Calculated properties

Formula  Symmetry  Theory  E$_{f}$ [eV per atom]
Cu3Ag  Cmcm  DFT (r2SCAN)  0.10
FeNi5Ir6  Immm  DFT (r2SCAN)  0.01
Ba$_{5}$Ga$_{4}$Mg$_{4}$  I4/m, No. 87  DFT (r2SCAN)  -0.30
Co$_{2}$Cs$_{3}$F$_{9}$  C2/c, No. 15  r2SCAN+U  -2.61
CaGaMg$_{6}$  Amm2, No. 38  DFT (r2SCAN)  -0.03
AcNa$_{2}$Se$_{4}$Tb  P2/m, No. 10  r2SCAN+rVV10  -1.97
Cl$_{3}$Cu$_{3}$H$_{6}$O$_{6}$Y  P$\bar{3}$m1, No. 164  r2SCAN+U  -1.40
NaAg3Cl6  Cmmm  r2SCAN+rVV10  -0.89
Ga$_{2}$NiZr  I4mm, No. 107  DFT (r2SCAN)  -0.63
Bi$_{4}$Ca$_{3}$Sr$_{2}$  P2$_{1}$/c, No. 14  r2SCAN+rVV10  -1.07
C$_{16}$H$_{30}$NiO$_{6}$  P$\bar{1}$, No. 2  r2SCAN+rVV10  -0.36
ClO2F  Cc  r2SCAN+rVV10  -0.31
BZr$_{2}$  R3m, No. 160  DFT (r2SCAN)  -0.48
ZrCoAl2  Pnma  DFT (r2SCAN)  -0.52
C$_{4}$Nb$_{2}$Sc$_{3}$  C2/m, No. 12  DFT (r2SCAN)  -0.66
Au$_{4}$Ga$_{3}$Sn  Pmm2, No. 25  DFT (r2SCAN)  -0.12
As$_{4}$Ba$_{7}$O  C2/m, No. 12  r2SCAN+rVV10  -1.55
Co$_{4}$MgZr  F$\bar{4}$3m, No. 216  DFT (r2SCAN)  -0.15
Th2Ni17-type Gd$_{2}$Ni$_{17}$  -  DFT (r2SCAN)  -0.16
K6PbF8  R-3  DFT (r2SCAN)  -2.80
Co$_{2}$IrZr$_{5}$  I4/mcm, No. 140  DFT (r2SCAN)  -0.38
Cl$_{8}$KMn$_{2}$Rb$_{3}$  P$\bar{3}$m1, No. 164  r2SCAN+U+rVV10  -1.94
BaMo$_{8}$O$_{24}$Sr$_{7}$  P2, No. 3  r2SCAN+U  -2.63
K2Ga2O(PO4)2  P-1  DFT (r2SCAN)  -2.34
La3Fe2P2N3  I4/mmm  DFT (r2SCAN)  -1.26
VCl$_{2}$·2H$_{2}$O  C2/m, No. 12  r2SCAN+U+rVV10  -1.29
Al$_{16}$Pd$_{7}$Zr$_{6}$  Fm$\bar{3}$m, No. 225  DFT (r2SCAN)  -0.80
AgCu$_{5}$La  Pnma, No. 62  DFT (r2SCAN)  -0.14
Ca$_{4}$N$_{2}$Sn$_{3}$Sr$_{3}$  Cmmm, No. 65  DFT (r2SCAN)  -0.86
AuGa$_{3}$La$_{2}$  Fmmm, No. 69  DFT (r2SCAN)  -0.82
Ag$_{2}$F$_{4}$Pd  I4/mmm, No. 139  DFT (r2SCAN)  -1.25
CrMoPt$_{14}$  P4/mmm, No. 123  DFT (r2SCAN)  -0.19